Computed values

With DD-PBE0 on r²SCAN geometries, we obtain for Mg_i in amorphous In2O3 (ε_F = E_g/2, referenced to the VBM) (remark: not checked against measurements; a learned potential made the glass) a minimum-energy charge state q of 2 e. With r²SCAN-D4//ωB97X-D3(BJ), we obtain for the gas-phase dissociative electron attachment e⁻ + AsHF → AsF + H⁻ (remark: not checked against measurements) a thermochemical reaction threshold ΔE(0 K) of 2.10 eV. With HSE06-D3(BJ)//r²SCAN+rVV10, we obtain for the etch step (*O)2SiF2 + HF(g) + HF(g) → (*O)SiF3 + *OH + HF(g) (HF breaking the Si-O back bond, with a second HF as the proton's relay) on amorphous SiO2 with a surface F coverage of 4.1 nm⁻² (Si site with initial bond lengths Si-F 1.56, 1.58 Å and Si-O 1.60, 1.61 Å, breaking the 1.61 Å bond, 1.45 nm² cell) (remark: r2SCAN+rVV10 missed its lab check on barriers; one patch of a glass that a learned potential made; one site of one small amorphous model; the surface is metastable, as it has a lower form) an energy of the transition state with respect to the infinitely separated reactants of 0.13 eV and an E_a,rev (from adsorbed products) of 0.90 eV. With RPBE//rev-vdW-DF2, we obtain for the dissociation of Al(Me-amd)I* into AlI* and Me-amd* on Al/Rh-terminated RhAl(110) (Me-amd: N,N'-dimethylacetamidinate) (remark: this method puts whole depositions too far uphill; a pose with a barely broken bond is lower) an energy change of the surface reaction, each species adsorbed on its own of 0.82 eV. Calculations on silicon oxidation by aqueous Cl2 in the cluster approximation (Si-Si bond of Si(SiH3)2(OH)-SiH3) (3 additional explicit water molecules, 1 M etchant, single-step oxidation) with ωB97M-V/SMD//B3LYP-D4 (remark: this method missed its lab check; the change with temperature is unreliable) yield a free energy of activation ΔG_act (80 °C, max. rise from reactants or any prior minimum) of 84.0 kJ/mol and a lg(k/s⁻¹) per bond from Eyring theory at 80 °C and c(etchant) = 1 mol/L of 0.4. With HSE06 (partly with r²SCAN force constants) + T-matrix and Boltzmann transport, we obtain for Cu on Ga's site in zinc-blende GaAs (space group F-43m) (charge -2, no free-carrier scattering, 1e20 defects/cm³) (remark: the same calculation in r2SCAN missed its lab check on dopants that give free carriers; the defect's scattering is probably a little low; the change in the bonds probably reaches beyond the atoms calculated) a κ_lat(200 K) of 52.8 W/m·K, a κ_lat(400 K) of 27.1 W/m·K and a κ_lat(600 K) of 18.0 W/m·K. Calculations on interstitial hydrogen in amorphous InGaZnO4 quenched at 3 K/ps (168-atom supercell, sample 8) with HSE06 (relaxed in HSE06) (remark: a learned potential made the glass; the activation energy is too high, to judge by measurements) yield a long-range migration enthalpy E_m from the ground-state site, q = +1 of 1.26 eV. With PBEsol (partly with r²SCAN force constants) + T-matrix and Boltzmann transport, we obtain for As on Al's site in AlSb (space group F-43m) (neutral, 1e20 defects/cm³) (remark: the same calculation in r2SCAN missed its lab check; from a small supercell, whose images affect the defect strongly) an average phonon-defect scattering rate at 0.5 THz of 0.39 ns⁻¹, an average phonon-defect scattering rate at 1 THz of 15 ns⁻¹, an average phonon-defect scattering rate at 1.5 THz of 120 ns⁻¹, an average phonon-defect scattering rate at 2 THz of 46 ns⁻¹ and an average phonon-defect scattering rate at 3 THz of 16 ns⁻¹. Calculations on interstitial H near the interface of SiO2 on Si(001) (model 3) (5.6 Å into the amorphous SiO2 from interface 1, bonded to 1 O at charge +1, bonded to 1 Si at charge -1) with DFT-r2SCAN (remark: one site in one model; a metastable level in HSE06; a lower state of another sort isn't counted; its depth differs with its charge; the same calculation in HSE06 missed its lab check) yield an E_t − E_v (0/-1), Si of 0.05 eV. Calculations on gaseous Ta(SH) (name: (sulfanyl)tantalum) with CCSD(T)//ωB97X-D3(BJ) (remark: not checked against measurements; a ground state's spin is unsure) yield an ionisation energy (vertical) of 7.24 eV, an adiabatic ionisation potential (AIP) of 7.22 eV, an electron affinity at the fixed neutral geometry of 0.98 eV and an AEA of 1.07 eV. Calculations on a polar Pca2_1 HfO2(001) slab between two RuAl(110) electrodes held at the same potential (single-domain film of 8 cation layers, sharp interfaces, RuAl (CsCl structure) strained to the film lattice, P relative to cubic fluorite) with TASK on r²SCAN+rVV10 geometries (remark: the same calculation in r2SCAN+rVV10 missed its lab check; includes any change in the interface's bonding) yield a Φ_n(P away from electrode) − Φ_n(P toward electrode) of -0.49 eV. With DFT-PBEsol, we obtain for a random distribution of P on the Ti sublattice of Ti (space group P63/mmc) (concentration of 12.0 per 100 host sites) (remark: the lattice partly rebuilt itself on relaxing; a cell changed shape, which a film might not allow) a density of 4.77 g/cm^3 and a ΔV/V_0 vs. the defect-free crystal with equal site count (uncertainty ≥ 0.5 percentage points) of -4.6 %. Calculations on S substituting for Co at the Σ11 (113)[1-10] symmetric tilt grain boundary in fluorite CoSi2 (one solute atom per 0.94 nm²) with DFT-r2SCAN (remark: not checked against measurements; the solute relaxes over 1 Å off that site) yield an E_seg at the most stable segregation site, relative to a substitutional site in bulk CoSi2 (negative if bound) of -0.87 eV. Calculations on bis(cyclopentadienyl)dimethylhafnium adsorbed on amorphous Si3N4 with 4.3 NH2 and 4.3 NH per nm² (1.16 nm² cell, gas at 10 Pa) with transition-state theory on optB88-vdW//r²SCAN+rVV10 (remark: not checked against measurements; one patch of a glass that a learned potential made; the slab has a lower form) yield a log₁₀ of the equilibrium fractional surface coverage of the undissociated molecule at 250 °C, reactions excluded of -5.2. With DFT-HSE06, we obtain for In incorporated on the Si sublattice in hafnon (HfSiO4) (remark: a charge may not be stable; the carriers may be the host's own; the host's gap may be too narrow; not checked against measurements) a (3+/2+) CTL above the VBM of 0.22 eV and a (3+/2+) CTL below the CBM of 7.00 eV. With LAK on r²SCAN geometries, we obtain for Sc-doped β-Ga2O3 (C2/m, 1.67% of Ga sites substituted, 6.3×10²⁰ cm⁻³) (periodically repeated neutral dopants, site with 6 O neighbors, r2SCAN lattice constants of the pristine host, no SOC) (remark: not checked against measurements) a theoretical bandgap of the undoped material of 3.245 eV and a theoretical energy gap between the highest occupied and lowest unoccupied bands of the doped cell on the k-point mesh of 3.309 eV.